Calculated properties

Formula  Space group  System  Theory  Remark  Result
chlorinated α-Al$_2$O$_3$(0001) slab with a terminal Cl density of 5.1 nm⁻² and a bridging OH density of 5.1 nm⁻²  -  Zn atom (in C2H5Zn; bonded to C, and to 2 O of the surface) of the adsorbed product of the step O-H* + ZnEt2 → O-ZnEt* + C2H6, surface concentration Γ = 0.73 nm⁻²  r²SCAN on r²SCAN+rVV10 geometries  the product may have lower forms  ground-state Bader charge of Zn 0.91 e; Bader charge on Zn in the core-hole state, including the charge of the hole 1.45 e; screening electrons gained by the adsorbate with the core hole (Bader count, which overstates charge transfer) 0.25
cubic yttria  -  defect pair of germanium incorporated on the yttrium sublattice and nitrogen incorporated on the oxygen sublattice, charge +1, spin 1/2, on the Y site with 6 O at a mean 2.28 Å, about C1 symmetry, nucleus: Y with 5 O at 2.18 to 2.34 Å and 1 N at 2.61 Å, 2.61 Å from the atom with the most spin  PBEsol on HSE06 geometries  -  net spin within the atom's Voronoi cell 0.011 electrons
ionization of the monoanion [Fe(C$_2$H$_5$O$_7$P$_2$)(H$_2$O)$_4$]⁻ to the dianion [Fe(C$_2$H$_4$O$_7$P$_2$)(H$_2$O)$_4$]²⁻ and H⁺ in aqueous media  -  ligand, in any protonation state: 1-hydroxyethane-1,1-diphosphonate  r²SCAN-D4/SMD//B3LYP-D4 with no outer waters and a literature proton hydration energy  the same calculation in ωB97M-V/SMD missed its lab check; the method's mean absolute error on like measurements is 4.0 log units  acidity constant pK_a at 25 °C 10.2
isolated slab with 6 metal-atom layers built from bulk ferroelectric Pca21 HfO$_2$ in the (111) orientation  -  polar c axis, OH⁻ groups added to the positive face and H⁺ ions to the negative face, 1 of each per 45 Å² surface cell  r²SCAN+rVV10  not checked against measurements  out-of-plane distance between metal-ion layers 1 and 2, numbered from the positively poled face 2.950 Å; out-of-plane distance between metal-ion layers 2 and 3, numbered from the positively poled face 2.934 Å; out-of-plane distance between metal-ion layers 3 and 4, numbered from the positively poled face 2.938 Å; out-of-plane distance between metal-ion layers 4 and 5, numbered from the positively poled face 2.944 Å; out-of-plane distance between metal-ion layers 5 and 6, numbered from the positively poled face 2.927 Å
interstitial H near the interface of Al2O3 on In-terminated InAs(001)  -  2.0 Å into the InAs from interface 2, the lower cation-terminated (001) face of InAs against Al2O3, bonded to 1 As at charge +1, bonded to 1 In at charge -1  HISS  one site in one model; shallow levels aren't counted; includes a wider rearrangement of the stack  charge state with the lowest formation energy at every Fermi level in the InAs gap 1 e
surface decomposition of CH$_3$CHCH$_3$* to CH$_3$CCH$_3$* + H* on the Al termination of Ni$_2$Al$_3$(10$\bar{1}$1)  -  -  rev-vdW-DF2  -  C–H distance in the transition state, breaking bond 2.13 Å; magnitude of the imaginary frequency at the transition state in the rigid-slab approximation 482 cm^-1; q$_{Bader}$(ads) at the TS -1.25 e; zero-point energy correction to the forward activation energy -0.20 eV
sinoite (disilicon dinitride oxide)  -  vanadium incorporated on the silicon sublattice, lowest-energy configuration for each charge state  DD-r²SCAN  not checked against measurements  defect relaxation volume in charge state +1 at E$_F$ = E$_{VBM}$ 2.1 Å3; relaxation volume of the defect with charge +1, electron chemical potential at the CBM 12.2 Å3; strain derivative of the defect formation energy, dE_f/dε, for biaxial tension in the (001) plane, q = +1, E$_F$ at the VBM -38 meV/%; dE_f/dε (uniaxial stress ∥ [100], tensile ε > 0, q = +1, E$_F$ = E$_{VBM}$) -12 meV/%
gas-phase addition MoO2(acac)2 + BCl3 → MoO(BCl2O)(acac)2Cl  -  acac: acetylacetonate  PW6B95-D3(BJ)//ωB97X-D3(BJ)  not checked against measurements  ΔH$_{TS}$ (298 K, singlet, step 2 of 2, vs. separated reactants) -21.5 kJ mol⁻¹
amorphous Ga-Zn oxide (Ga:Zn = 5:1)  -  Ga atom (bonded to 5 O at 1.92 to 2.04 Å), defect-free, quenched sample 4  LAK on r²SCAN geometries  such values missed their lab check; a learned potential made the glass  ⁷¹Ga quadrupolar coupling constant C_Q 10.4 MHz
wurtzite gallium(III) nitride  P6$_3$mc, No. 186  defect pair of aluminum incorporated on the gallium sublattice and a nitrogen self-interstitial, lowest-energy configuration for each charge state  r2SCAN  not checked against measurements  lowest principal elastic dipole moment at charge 0 (positive sign: defect expands the lattice) 6.5 eV; middle principal value of the elastic dipole tensor P$_{ij}$ at q = 0 (positive = expands the crystal) 9.8 eV; P$_1$ in the 0 charge state (elastic dipole principal values ordered P$_1$ ≥ P$_2$ ≥ P$_3$, positive for dilatation of the crystal) 16.5 eV
Fe adatom on Rh(100)  -  -  transition-state theory on r²SCAN+rVV10  this method missed its lab check on barriers; the program warned about an electronic state  Γ$_{hop}$ per path in the easiest direction at 25 °C 0.00065 s⁻¹; Γ$_{hop}$ per path in the easiest direction at 100 °C 0.96 s⁻¹; Γ$_{hop}$ per path in the easiest direction at 250 °C 3900 s⁻¹; Γ$_{hop}$ per path in the easiest direction at 400 °C 390000 s⁻¹
magnesia (MgO)  Fm$\bar{3}$m, No. 225  mercury incorporated on the magnesium sublattice, spin-polarized, total moment 0 μB at charge state 0 and 1 μB at charge state -1  DD-r²SCAN  such values missed their lab check  emission FWHM at 0 K for hole capture in charge state -1 0.76 eV
reaction NiCp(NO)* → Ni(NO)* + (Cp)* on Ni/Si-terminated NiSi(111) precovered with 7.8 Ni per nm²  -  supercell area of 1.16 nm²  r²SCAN+rVV10//rev-vdW-DF2  the same calculation in rev-vdW-DF2 missed its lab check on clean surfaces' barriers  activation barrier relative to the adsorbed reactant 0.59 eV; E$_{TS}$ relative to the gas-phase reactant -3.24 eV
the gas-phase dissociative electron attachment e⁻ + ScH(NMe2)2 → ScH(NMe2) + NMe2⁻  -  -  r²SCAN-D4//ωB97X-D3(BJ)  not checked against measurements  thermochemical threshold E$_{th}$(0 K) 3.28 eV
cyclo[CCH2CH2CHCCHCH2CH] adsorbed on Pt(111)  -  -  RPBE//rev-vdW-DF2  the same calculation in rev-vdW-DF2 missed its lab check  formation energy with CH$_4$(g) and H$_2$(g) as reference states 9.99 eV
Mg-substituted wurtzite ZnS (25% cation-site substitution)  -  unstressed, one Zn$_{36}$Mg$_{12}$S$_{48}$ SQS, uniform polarity inversion across the flat-layer hexagonal state  r²SCAN+rVV10  this method missed its lab check; real films switch at far lower fields  theoretical intrinsic coercivity from the steepest slope of the polarization-reversal path, forward 32.6 MV/cm; intrinsic coercive field from the maximum slope of the switching path, backward 32.5 MV/cm
amorphous SiO$_2$ with surface densities of 2.1 OSi(CH3)3 and 2.1 OH per nm²  -  Hf atom (bonded to 4 F, and to 2 O of the surface) of intact adsorbed HfF4, surface concentration Γ = 0.69 nm⁻²  PBEsol ΔSCF on r²SCAN+rVV10 geometries  its lab check passed, but had no case like this; one small patch, and a learned potential made the glass; the surface is metastable, as it has a lower form; its calibration, in a metal, may not carry over; less sure for a transition metal in a compound  Hf 4f7/2 core-level binding energy (CLBE, from the surface's pre-adsorption vacuum level, aligned to one measured peak) 22.10 eV
amorphous InZnO_x (In/Zn = 2/1)  -  Zn atom (bonded to 4 O at 1.92 to 1.99 Å), quenched sample no. 3, free of defects  r²SCAN with semicore states  such values missed their lab check; a learned potential made the glass  ⁶⁷Zn C_Q -14.4 MHz
amorphous mixed oxide of indium, gallium and zinc in the atomic proportions 3:2:1  -  Ga atom (with a share of the trapped electrons; neighbours O at 1.86, 1.89 and 1.95 Å; nearest metal Zn at 2.71 Å; 1.67 Å from the defect) at an O vacancy (charge 0; the missing O was bonded to 2 In, 1 Ga and 1 Zn; nearest metals Zn at 1.5 Å, Ga at 1.7 Å, In at 2.2 Å, In at 2.7 Å and In at 3.2 Å)  HSE06 ΔSCF on r²SCAN geometries  not checked against measurements; a learned potential made the glass  ΔE$_B$(Ga 2p) with respect to the pristine-film Ga average -0.43 eV
Nb$_4$N$_3$  I4/mmm, No. 139  F bound to the Nb vacancy, energetically preferred site on the Nb sublattice  PBEsol on rescaled r²SCAN geometries  not checked against measurements; the lowest interstitial has a host atom off its site, which may take a high barrier to reach  common logarithm of the vacancy content per matrix atom that puts half of the F in F–vacancy complexes at 100 °C -23.6; common logarithm of the vacancy content per matrix atom that puts half of the F in F–vacancy complexes at 400 °C -13.1; common logarithm of the vacancy content per matrix atom that puts half of the F in F–vacancy complexes at 800 °C -8.2
cation–anion codoped Pca2₁ ZrO$_2$ (V on 3.12% of cation sites, N on 1.56% of anion sites)  -  fully relaxed (zero stress), one Zr$_{31}$VO$_{63}$N SQS realization, single ferroelectric domain, Voigt axes 1 ∥ long lattice vector and 3 ∥ P counted from fluorite  r2SCAN  not checked against measurements; functionals disagree widely  piezoelectric stress constant e33 -1.54 C m⁻²
SiHI3 adsorbed on Ni-terminated δ-Ni2Si(100) (axes b < a < c) precovered with 2.9 PF3 per nm²  -  1.05 nm² cell  rev-vdW-DF2  this method missed its lab check on clean surfaces; the layer rearranges into a higher form than its reference, and a lower one may exist; an adsorbate has partly split; an adsorbed state may be short-lived; it may split as it lands  shift in adsorption energy vs. the clean surface (positive if weaker) 0.09 eV
SiH(CH3)3 adsorbed on Mo(110) precovered with 4.5 N(CH3)2 per nm²  -  1.12 nm² cell  RPBE//rev-vdW-DF2  the same calculation in rev-vdW-DF2 missed its lab check on clean surfaces  energy of adsorption (negative = exothermic) 0.21 eV
4H-silicon carbide  -  defect pair of oxygen incorporated on the carbon sublattice and an interstitial hydrogen atom, quasi-cubic (k) C site, total magnetic moment 0 μB for q = +1 and 1 μB for q = 0, metastable configuration for q = +1  HISS + one-dimensional multiphonon theory with HSE06 coupling  the carrier changes its orbital on the way; from an extrapolated curve; near or past the s-wave limit, so it only shows fast capture; such values missed their lab check badly, and real capture can be far faster  direct non-radiative multiphonon capture cross-section for electrons at 300 K, defect initially in charge state +1 2.1e-13 cm²